At the PBE level, BiAlSiO5 (space group P-1) shows an E$_{form}$ of -2.34 eV atom⁻¹. According to r²SCAN, inverse spinel Li$_{2}$NiF$_{4}$ (space group P4$_{1}$22) has an E$_{form}$ of -2.78 eV atom⁻¹. At the r²SCAN level, LuNi4In (space group F-43m) shows an E$_{form}$ of -0.39 eV atom⁻¹. According to r2SCAN+U, Cr5O8 (space group C2) has an E$_{form}$ of -2.29 eV atom⁻¹. At the r²SCAN level, orthorhombic FeCoSi (space group Immm) shows an E$_{form}$ of -0.35 eV atom⁻¹. At the r2SCAN+U+rVV10 level, MnW2I8 (space group C2/m) shows an E$_{form}$ of -0.30 eV atom⁻¹. According to r2SCAN+rVV10, monoclinic CuAuI$_{4}$ (space group C2/c) has an E$_{form}$ of -0.10 eV atom⁻¹. At the r²SCAN level, monoclinic SrS$_{2}$O$_{6}$ (space group P2$_{1}$/c) shows an E$_{form}$ of -1.92 eV atom⁻¹. At the r²SCAN level, Re2CoN (space group P-6m2) shows an E$_{form}$ of 0.17 eV atom⁻¹. At the HSEsol level, hexagonal BaAgP (space group P6$_{3}$/mmc) shows an E$_{form}$ of -0.86 eV atom⁻¹. According to PBE, orthorhombic Na$_{2}$H(OH) (space group Pma2) has an E$_{form}$ of -0.84 eV atom⁻¹. At the r²SCAN level, NiIr5Si4 (space group P3m1) shows an E$_{form}$ of -0.61 eV atom⁻¹. At the r2SCAN+rVV10 level, trigonal InSb$_{2}$Se$_{3}$ (space group P$\bar{3}$m1) shows an E$_{form}$ of -0.38 eV atom⁻¹. According to r2SCAN+rVV10, orthorhombic CuNiS$_{6}$ (space group Pnn2) has an E$_{form}$ of -0.20 eV atom⁻¹. According to PBE0, tetragonal SrSm$_{2}$Zr$_{4}$F$_{24}$ (space group P4/mmm) has an E$_{form}$ of -3.96 eV atom⁻¹. At the r2SCAN+rVV10 level, K3OI (space group Pm-3m) shows an E$_{form}$ of -1.44 eV atom⁻¹. At the r²SCAN level, cubic double perovskite Ba$_{2}$LuOsO$_{6}$ shows an E$_{form}$ of -2.78 eV atom⁻¹. At the r2SCAN+U level, orthorhombic Na$_{2}$CoCl$_{4}$ (space group Pnma) shows an E$_{form}$ of -1.65 eV atom⁻¹. According to r²SCAN, YScSi2O7 (space group C2) has an E$_{form}$ of -3.47 eV atom⁻¹. At the r²SCAN level, orthorhombic RbSnCl$_{3}$ (space group Pnma) (no spin) shows an E$_{form}$ of -1.61 eV atom⁻¹. At the r²SCAN level, orthorhombic CoO(OH) (space group Fdd2) shows an E$_{form}$ of -1.23 eV atom⁻¹. According to r2SCAN+rVV10, tetragonal EuICl (space group P4/nmm) has an E$_{form}$ of -2.38 eV atom⁻¹. According to r2SCAN+U, monoclinic Mn$_{2}$FeO$_{3}$ (space group C2/c) has an E$_{form}$ of -1.79 eV atom⁻¹. At the r2SCAN+U level, CoFe2SiO6 (space group R3) shows an E$_{form}$ of -1.94 eV atom⁻¹. At the r²SCAN level, tetragonal Ru$_{2}$NbSn (space group I4/mmm) shows an E$_{form}$ of -0.31 eV atom⁻¹. At the r²SCAN level, hexagonal NbMnAs (space group P$\bar{6}$2m) shows an E$_{form}$ of -0.52 eV atom⁻¹. According to r²SCAN, tetragonal CaBi$_{3}$ (space group I4/mmm) has an E$_{form}$ of -0.34 eV atom⁻¹. At the r²SCAN level, BaAuAlSi2 (space group Imm2) shows an E$_{form}$ of -0.44 eV atom⁻¹. According to r2SCAN+rVV10, Sr2CdBi2 (space group Cmc21) has an E$_{form}$ of -0.89 eV atom⁻¹. At the r2SCAN+rVV10 level, orthorhombic Sc$_{2}$InCl$_{3}$F$_{4}$ (space group Immm) shows an E$_{form}$ of -3.13 eV atom⁻¹. At the r2SCAN+rVV10 level, Rb4RuH6 (space group Im-3m) shows an E$_{form}$ of -0.20 eV atom⁻¹. According to r²SCAN, orthorhombic Na$_{2}$BeSiO$_{4}$ (space group C222$_{1}$) has an E$_{form}$ of -2.67 eV atom⁻¹.